First-principles data

In2 Te4 Y1 (No. 166) by r²SCAN+rVV10 => formation enthalpy -0.79 eV/atom
TiFeSb (F-43m) by r2SCAN => formation enthalpy -0.35 eV/atom
Ni15 O48 Rh1 Sr16 (No. 8) by r²SCAN+U => formation enthalpy -1.87 eV/atom
S2 Sc4 Te1 (No. 166) by r2SCAN => formation enthalpy -1.55 eV/atom
LiCdBO3 (P-6) by r2SCAN => formation enthalpy -2.15 eV/atom
Bi7 La1 O48 V8 Zn16 (No. 1) by r2SCAN => formation enthalpy -2.00 eV/atom
Bi1 In2 (No. 194) by LDA => formation enthalpy 0.01 eV/atom
Pt8 V1 (No. 139) by r2SCAN => formation enthalpy -0.29 eV/atom
double perovskite Sr2LuNbO6 by HSE06 => formation enthalpy -3.21 eV/atom
P2 Sr1 Zr1 (No. 166) by r2SCAN => formation enthalpy -1.43 eV/atom
Ge3 V5 (No. 140) by r²SCAN+rVV10 => formation enthalpy -0.44 eV/atom [observed: formation enthalpy = -331.8 kJ/mol (tetragonal, 298 K)]
TiS3 (P21/m), no spin by r²SCAN+rVV10 => formation enthalpy -1.16 eV/atom
Cu8 Ga7 O16 Ru1 (No. 1) by r2SCAN => formation enthalpy -1.22 eV/atom
Bi2 F1 In1 O4 (No. 119) by r2SCAN => formation enthalpy -1.63 eV/atom
Co2 O4 Si1 (No. 74) by HSE06 => formation enthalpy -2.09 eV/atom [observed: Co2 O4 Si1 (Pnma): formation enthalpy = -2.071 eV/atom (298 K)]
Bi2 S2 Te1 (No. 160) by r²SCAN+rVV10 => formation enthalpy -0.38 eV/atom
As2 Ba1 Pb2 (No. 166) by r²SCAN+rVV10 => formation enthalpy -0.70 eV/atom
MgCd2MnTe4 (Pmm2) by r2SCAN => formation enthalpy -0.69 eV/atom
As4 Mg3 Pd7 (No. 12) by r2SCAN => formation enthalpy -0.52 eV/atom
Hf15 N8 Pd1 (No. 44) by r2SCAN => formation enthalpy -1.24 eV/atom
Au5Al (C2/m) by r2SCAN => formation enthalpy -0.14 eV/atom
Sb2OSe2 (C2/m) by HSE06+D3 => formation enthalpy -0.61 eV/atom
Ba3 Cu1 Zn3 (No. 12) by r²SCAN+rVV10 => formation enthalpy -0.12 eV/atom
ThSi2-type YSi2 by r2SCAN => formation enthalpy -0.57 eV/atom